First-principles data

Formula  Symmetry  System  Method  Remark  Result
ordered Sb2S2.5Te0.5  C2/m  -  PBEsol  -  average DOS within approximately ±0.2 eV of the Fermi level 0.058 states/eV per atom; G_Hill 9.95 GPa; modulus of elasticity (Hill average) 25.16 GPa; Poisson's ratio (Hill) 0.264; longitudinal wave speed cL in a polycrystal 2.821 km s⁻¹; polycrystalline shear wave velocity 1.597 km s⁻¹
Sc-Ru-Ir compound Sc2RuIr  Cmmm  -  r²SCAN  -  lattice parameter a 6.398 Å; lattice constant b 6.399 Å; lattice parameter c 3.200 Å; D_calc 9.713 g/cm^3; mean nearest-neighbour (NN) spacing 2.771 Å; mean Ru–neighbor distance (8 nearest neighbors) 2.771 Å
SnHf2S4Se2  P-3m1  -  r2SCAN+D3(BJ)-ATM  -  electron effective mass 0.50 m_e
indium gallium aluminum antimonide InGaAl2Sb4  Cm  -  AM05  -  harmonic average of the effective mass of holes over crystal directions 0.077 m_e
ordered Mg0.6Zn0.4Te  I-4m2  -  r2SCAN+rVV10  -  theoretical Eg 2.2 eV
Sr-Ca-Au compound SrCa2Au3  P4/mmm  -  r²SCAN  -  formation energy from the elements -0.8 eV per atom
AlIn3P2As2  P3m1  -4.5% [1-100] uniaxial strain, lateral dimensions fixed  r²SCAN  without LO-TO splitting  highest phonon wavenumber at q = 0 (without LO–TO splitting) 397 cm^-1
rubidium cadmium bromide Rb2CdBr4  I4/mmm  at the lattice parameters of Rb2CrBr4  HSE06  -  theoretical direct band gap 4.013 eV
BiMg4AsN6  Cm  -  r²SCAN  -  V/N 13 A^3/atom
indium gallium aluminum phosphide In3GaAl2P6  Pmm2  -  r²SCAN  -  compression modulus 79 GPa
beryllium zinc sulfide BeZn4S5  R3m  -  r²SCAN  -  harmonic average of the effective mass of holes over crystal directions 0.457 m_e
YPt2In  Fm-3m  on the lattice of ScPt2In  SCAN  -  average DOS within approximately ±0.2 eV of the Fermi level 0.390 states/eV per atom; mean magnitude of the group velocity on the Fermi surface 9.224 10⁵ m/s